LiLa2RuO6 in P21/c, -2% uniaxial strain along [100]; PBEsol; net magnetic moment μ 0.30 μB/atom
Sc2Mn3Fe in P63/mmc, no. 194; HSE06; net magnetic moment μ 2.18 μB/atom